Computed values

A neutral aluminum-on-copper antisite defect (site 2 of 3) in intermetallic Ti5Cu3Al2 (No. 156) (vs. pure elements, 40 atoms/cell) was studied in MACE-MPA-0 (machine-learned potential), where its energy of formation equals -0.82 eV.

A phosphorus-for-sulfur substitution in HfS2Se2Ti (No. 12) (1 out of 12) was studied in HSE06+D3(BJ), where its ΔE_sub equals 2.75 eV.

M'-type gadolinium tantalate was studied in BEEF-vdW, where its theoretical E_gap equals 3.43 eV.

Within GAM, Pb5S2SeTe2 (No. 12) is found to have a hole effective mass (harmonic mean over directions) of 0.172 m0.

The (010) surface plane of Al3As2P (No. 44) (11.9 Å slab) was studied in DFT (r2SCAN), where its electron affinity equals 4.25 eV.

ordered PbS0.625Se0.375 (No. 8) was studied in r2SCAN+rVV10, where its enthalpy of formation equals -0.71 eV/atom.

Within DFT (r2SCAN), AlAu2GaGe2Se8 (No. 5) is found to have a volume per atom of 25.0 Å3/atom.

A neutral aluminum monovacancy in AlC2STi4 (No. 187) (vs. pure elements, 32 atoms/cell) was studied in OFR2 (remark: doubtful: it includes the strain energy of another functional's geometry), where its energy of formation equals 2.92 eV.

yttrium silver hafnium sulfide (YAgHfS4) (No. 74) was studied in hybrid DFT (HSE06), where its theoretical largest energy gap near the Fermi level equals 1.711 eV and its theoretical HOMO-LUMO gap equals 1.711 eV.

rubidium lithium mercury fluoride (RbLiHgF6) (No. 149) was studied in PET-MAD-S 1.6 (machine-learned potential), where its bulk modulus B equals 27 GPa.

Within DFT (r2SCAN), the (100) surface of AgAl3 (Pmmn) (7.3 Å film) is found to have an E_surf of 0.95 J m-2.

A neutral Ag vacancy in AgSn2TeSe3 (R-3m) (28-atom cell) was studied in DFT (PBEsol), where its DOS within ~0.4 eV of EF equals 0.365 states/eV per atom.